| Crystal | Symmetry | Case | Theory | Remark | Result |
|---|---|---|---|---|---|
| InGaZnO4 (R3m) with Sb on 25% of the In sites (3.1×10²¹ cm⁻³) | - | crystal with Ga and Zn in separate layers, periodic array of neutral dopants, at the undoped r2SCAN lattice, no spin-orbit coupling | DFT (r2SCAN) | not checked against measurements | mean energy of the Sb p level in the conduction band (above the valence band edge) 5.41 eV; bottom of the Sb p level in the conduction band (above the valence band edge) 4.30 eV; top of the Sb p level in the conduction band (above the valence band edge) 6.30 eV; filling of the Sb p level in the conduction band 0.0 %; share on Sb of the Sb p level in the conduction band 36 % |
| gas-phase reaction CH3CH2SH + SiF(OSiH3)3 → HF + Si(OSiH3)3(SCH2CH3) | - | second reactant: a molecular model of a fluoride; surface modeled: silica | PW6B95-D3(BJ)//ωB97X-D3(BJ) | not checked against measurements | enthalpy change from reactants to products at 298 K 89.9 kJ/mol |
| gas-phase reaction GeMe3(NHMe) → GeHMe3 + HN=CH2 | - | - | r2SCAN-D4//PBE0-D3(BJ) | not checked against measurements | ΔH‡_298K for a single step 298.1 kJ/mol |
| the second intermediate in the aqueous cleavage of the Ge-Ge bond of GeH(GeH3)F-GeH3 (a cluster model of germanium) by F⁻ | - | 3 further explicit waters, etchant at 1 mol/L, associative path; at this point: with the bond broken and a new group on the center | ωB97M-V/SMD//B3LYP-D4 | a structure keeps a stray imaginary mode | intrinsic atomic orbital partial charge on the central germanium atom 1.11 e; leaving Ge atom charge (IAO) -0.39 e; Wiberg bond index (WBI) for the new Ge-O bond 0.30 |
| vanadium–copper neutral-atom pair in isolation | - | lowest electronic state found, head-on collision, vs. center-of-mass energy | scalar-relativistic ωB97M-V | not checked against measurements | classical turning point at 1 eV 1.784 Å; classical turning point at 3 eV 1.645 Å; classical turning point at 10 eV 1.413 Å; classical turning point at 30 eV 1.183 Å; classical turning point at 100 eV 0.935 Å; classical turning point at 300 eV 0.715 Å |
| the reaction Co(tmeda)Cl2* → Co(CH3N(CH2)CH2CH2N(CH3)CH3)Cl2* + H* on Si-terminated CoSi2(111) | - | tmeda: tetramethylethylenediamine | rev-vdW-DF2 | this method puts whole depositions too far uphill | reaction energy for separately adsorbed reactants and products -0.38 eV |
| bare NiSi(010), in the setting Pnma, whose b is the shortest axis | - | Cl atom (bonded to Si of the surface) of reacted SiCl2 (split into ClSi (on Ni and Si) and Cl (on Si)), coverage 0.89 per nm² | PBEsol ΔSCF on r2SCAN+rVV10 geometries | its lab check passed, but had no case like this; the thin slab distorts; the surface is metastable, as it has a lower form; other products may be lower | binding energy of the Cl 2p3/2 photoemission line (zero at the Fermi level, calibrated using one measured line) 198.62 eV |
| amorphous MgAl2O4 | - | reaction Mg-O + H2O → Mg-OH + H-O of one molecule with one Mg-O bond, at one 2.27 Å bond picked for a low transition state, with the attacked Mg bonded to 5 O, and the leaving O to 2 Al and 2 Mg at angles of 86°, 89° and 127° to the bond | r2SCAN+rVV10 | not checked against measurements; a learned potential made the glass; other bonds change too; the search is unsure in glasses with a metal | insertion energy of the intact molecule from the gas phase to a site beside the bond in the empty glass -0.35 eV |
| aqueous-phase [Ru(CH₃O₃S)(H₂O)₅]2+ | - | octahedral, doublet, ligand bound by 1 sulfuryl O; ligand, in any protonation state: methanesulfonate | ωB97M-V/SMD//B3LYP-D4 with 12 explicit outer waters | - | summed IAO partial charge of the outer waters 0.73 e |
| GaN(0001) with θ(OH) = 0.75 and θ(H₂O) = 0.25 per top-layer Ga atom | - | reaction OH* + aniline → NHPh* + H2O, 1.05 nm² of surface per supercell | HSE06-D3(BJ)//r2SCAN+rVV10 | not checked against measurements; other bonds change too; the polar slab has an unscreened field; the slab has a lower form | ΔE_rxn (separated reactants → adsorbed products) -0.39 eV; net reaction energy with reactants and products at infinite separation 0.34 eV; energy of desorption of the volatile product 0.73 eV |
| amorphous InGaZnO4 of low density (5.53 g/cm³) | - | O atom (bonded to 3 In; 3.77 Å from the defect) at an O vacancy (charge +2; the missing O was bonded to 2 Ga and 3 Zn; nearest metals Zn at 2.1 Å, Ga at 2.2 Å, Zn at 2.4 Å, Zn at 2.4 Å and Ga at 2.8 Å) | DFT (r2SCAN) | not checked against measurements; a learned potential made the glass; includes a lasting rearrangement of the glass; without the cell's charged background, about 0.2 eV higher per unit of positive charge; with the core hole its sign may differ | initial-state contribution to the O 1s binding energy shift from the average over O atoms in the defect-free film 0.09 eV; O 1s binding energy shift in the initial-state approximation, relative to the same atom without the defect 0.07 eV |
| Ge–O bond cleavage in GeCl(OH)₂-OGeH₃ (a cluster model of GeO₂) by HCl in aqueous solution | - | associative route in 1 M pre-associated etchant with 3 extra explicit solvent waters | ωB97M-V/SMD//B3LYP-D4 | this method missed its lab check | electronic energy ΔE of the product complex referenced to the free reactants -37.9 kJ/mol |
| the reaction Al(CH3CH(CH2)CH3)(hfac)* → Al(hfac)* + CH3CH(CH2)CH3* on Al-terminated θ-CuAl2(001) | - | hfac: hexafluoroacetylacetonate | harmonic transition-state theory on RPBE//rev-vdW-DF2 | - | log₁₀ of the forward rate constant kf (s⁻¹) at 200 °C 2.1; log₁₀ of the forward rate constant kf (s⁻¹) at 300 °C 4.0; log₁₀ of the forward rate constant kf (s⁻¹) at 400 °C 5.4; log₁₀(k_−1/s⁻¹), reverse step, per site with θ = 1 for each reacting adsorbate, T = 300 °C 11.5 |
| surface reaction SiH₂N(C(CH₃)(NCH₃))(CH₃)(ads) → SiHN(C(CH₃)(NCH₃))(CH₃)(ads) + H(ads) on RuSi(110) (CsCl structure type, Ru/Si termination) | - | - | RPBE//rev-vdW-DF2 | not checked against measurements | reaction energy for separately adsorbed reactants and products 0.19 eV |
| H-covered Si(100)-p(2×1) with all dimers doubly occupied (one H per dimer Si) | - | C atom (in C3H6O2; bonded to 3 H and C) of reacted EtCOOH (inserted into a surface Si-Si bond), at a coverage of 0.85/nm² | PBEsol ΔSCF on r2SCAN+rVV10 geometries | other products may be lower | C 1s core-level binding energy (CLBE, from the surface's pre-adsorption vacuum level, aligned to one measured peak) 289.97 eV |
| SiOCH/NiAl(110) interface with a thin melt-quenched SiOCH layer on CsCl-type NiAl | - | surface cell of 93 Å², layer of 61 atoms/nm², ensemble average over 2 samples | DFT (r2SCAN) | a learned potential made the layer | average Al-C bonding distance, added atoms to substrate atoms 2.16 Å; average Al-O bonding distance, added atoms to substrate atoms 1.84 Å; average Al-Si bonding distance, added atoms to substrate atoms 2.69 Å; average Ni-C bonding distance, added atoms to substrate atoms 2.17 Å; average Ni-H bonding distance, added atoms to substrate atoms 1.65 Å |
| gas-phase reaction Ru(chd)(CO)2 + Si(OH)(CH3)(OSiH3)2 → RuH(OSi(CH3)(OSiH3)2)(chd)(CO)2 | - | second reactant: a molecular model of a silanol beside a methyl; surface modeled: a low-k organosilicate; chd: 1,3-cyclohexadiene | ωB97X-D3(BJ) | the new group bends back onto the metal, which a surface may not allow | H···O distance for the cleaved bond in the product 2.64 Å; MBO(H···O) for the cleaved bond in the product 0.00; newly formed Ru–H bond distance in the product 1.59 Å; MBO(Ru–H) for the new bond in the product 0.75; newly formed Ru–O bond distance in the product 2.07 Å; MBO(Ru–O) for the new bond in the product 0.56 |
| reaction Ru(Me-amd)2(CO)2(g) → Ru(s) + 2 CH3NC(CH3)NCH2(g) + 2 CO(g) + H2(g) | - | Me-amd: N,N'-dimethylacetamidinate | optB88-vdW//rev-vdW-DF2 | this method missed its lab check, putting depositions too far uphill | electronic contribution to the reaction energy 4.64 eV; thermodynamic driving force as ΔG of reaction at 200 °C, each gas at 1 bar 1.40 eV; thermodynamic driving force as ΔG of reaction at 300 °C, each gas at 1 bar 0.82 eV; thermodynamic driving force as ΔG of reaction at 400 °C, each gas at 1 bar 0.25 eV |
| gaseous Ta(NEt2) | - | name: (diethylamido)tantalum | ωB97X-D3(BJ) | - | Hirshfeld charge of the tantalum atom 0.07 e; Hirshfeld charge of the diethylamido group -0.07 e; Hirshfeld atomic spin population of tantalum 1.94; Hirshfeld spin population on the NEt2 ligand 0.06 |
| T-phase (P42/nmc) HfO₂ (110) film with 8 layers of metal ions and vacuum on both sides | - | lattice allowed to relax in the film plane, areas evaluated as cut, nothing adsorbed, axes of the 3.6 × 3.6 × 5.2 Å cell | one-shot HSE06 on r2SCAN+rVV10 orbitals and geometries | not checked against measurements; the k-mesh can miss a band edge | bulk-referenced electron affinity (average of the two surfaces) 2.74 eV |
| TaN | Fm-3m, No. 225 | random distribution of Cl on the N sublattice, 2.9 defects per 100 lattice sites, i.e. 6% of the N sublattice | DFT-PBEsol | the perfect host distorts too; part may come from the host's own distortion | RMS atomic displacement from lattice sites 0.22 Å; largest principal strain against the perfect crystal at equal volume (in any cell, uncertain by up to 2 points) 1.1 % |
| self-trapped holes (peroxide, charge state +2) in amorphous In-Zn-O (In:Zn = 1:3) | - | on atoms within a few Å of an O site at the top of the valence band, originally bonded to Zn at 1.91 Å, Zn at 1.93 Å, Zn at 1.97 Å, Zn at 2.18 Å, Fermi level at the conduction band minimum, against the perfect film | hybrid DFT (HSE06) | a learned potential made the glass; not checked against measurements, and a related check on crystals missed; one site in one model | ΔEf (charge +2) 2.28 eV |
| 4H-SiC | - | B_Si, hexagonal Si site, spin moment 1 μB in charge state 0 and 0 μB in charge state -1 | DFT (r2SCAN) | such energies were too low in their lab check | vertical optical emission energy, conduction band to defect, charge 0 before capture 1.60 eV; E_abs for hole photoemission to the valence band from q = 0 (vertical) 1.01 eV |
| gaseous RhCl3 | - | name: rhodium trichloride | ωB97X-D3(BJ) | a ground state's spin is unsure | Hirshfeld charge of the rhodium atom 0.47 e; Hirshfeld net atomic charge on each chlorine -0.16 e |
| gas-phase dissociative ionization e⁻ + SiMe2F(NHSiMe3) → SiMeF(NHSiMe3)⁺ + CH3 + 2 e⁻ | - | - | ωB97M-V//ωB97X-D3(BJ) | not checked against measurements | thermodynamic threshold energy at 0 K 10.02 eV |
| Si-O bond-breaking step in the wet etch of Si(OSiH₃)₂(CH₃)-OSiH₃ (low-k organosilicate glass cluster model) by aqueous HF with H₃PO₄ | - | associative route in 1 M pre-associated etchant with 3 extra explicit solvent waters | LC-ωPBE-D3(BJ)/SMD//B3LYP-D4 | this method missed its lab check | G_rel of the reactant complex (RC) at 25 °C, with the infinitely separated reactants set to zero 29.8 kJ/mol; Gibbs free energy of the first transition state (Si-F bond formation and H transfer) relative to the separated reactants at 25 °C 75.8 kJ/mol; G_rel of the 1st intermediate (adduct, T = 25 °C, referenced to separated reactants) 64.4 kJ/mol; second-intermediate free energy referenced to the free reactants (adduct, 25 °C) 52.1 kJ/mol; Gibbs energy ΔG of the Si–O bond-breaking transition state TS3 at 25 °C referenced to infinitely separated reactants 55.0 kJ/mol; G(product complex) − G(separated reactants) at 25 °C 23.6 kJ/mol |
| bare Cu(111) | - | Cl atom (bonded to 3 Cu of the surface) of reacted Si2Cl6 (split into Cl5Si2 (on Cu) and Cl (on Cu)), coverage 1.14 per nm² | r2SCAN on r2SCAN+rVV10 geometries | other products may be lower | Bader charge on Cl in the ground state -0.54 e; net Bader charge of the core-ionized chlorine atom, core-hole charge included -0.02 e; extra electrons in the adsorbate's Bader volumes with the core hole relative to the ground state (overestimate of charge transfer) 0.56 |
| splitting of a free TaO(OH) molecule into neutral Ta(OH) and O fragments | - | - | B2GP-PLYP-D3(BJ)//ωB97X-D3(BJ) | not checked against measurements; spin-contaminated | dissociation energy at 0 K 8.32 eV |
| one added water molecule (whole or as two hydroxyls) in amorphous In-Zn oxide (In:Zn = 5:1) | - | at a site beside a void where it rests at charge 0 as two hydroxyls, with O bonded to In at 2.25 Å, In at 2.33 Å, In at 2.36 Å, and O bonded to In at 2.18 Å, In at 2.28 Å, In at 2.35 Å | DD-PBE0 | a learned potential made the glass; not checked against measurements, and a related check on crystals missed; one site in one model | energy difference ΔE (two hydroxyls minus intact molecule) -1.22 eV |
| the reaction Pt(CH2)(CH3)(CO)2* → Pt(CH3)(CO)2* + CH2* on Si-terminated PtSi(011) (axes b < a < c) | - | - | harmonic transition-state theory on rev-vdW-DF2 | this method missed its lab check on barriers | log₁₀ of the forward rate constant kf (s⁻¹) at 200 °C 6.4; log₁₀ of the forward rate constant kf (s⁻¹) at 300 °C 7.6; log₁₀ of the forward rate constant kf (s⁻¹) at 400 °C 8.5; log₁₀(k_−1/s⁻¹), reverse step, per site with θ = 1 for each reacting adsorbate, T = 300 °C 10.0 |
| one H atom on free-standing graphene with a six-atom hole (one ring) | - | - | r2SCAN+rVV10 | not checked against measurements; roughly relaxed, and needn't be a minimum or a saddle | energy relative to the free atom (held at the neck of the widest channel) -0.19 eV |
| OH-terminated amorphous Al₂O₃ (7.2 OH nm⁻²) | - | tetrakis(dimethylamido)hafnium adsorbed on a full inhibitor layer of ethanol (bound by EtOH + OH* → C2H5O* + H2O; 5.4 per nm²), 1.11 nm² of surface per supercell | optB88-vdW//r2SCAN+rVV10 | not checked against measurements; one patch of a glass that a learned potential made; the slab has a lower form | molecular ΔE_ads (negative for binding) -1.06 eV |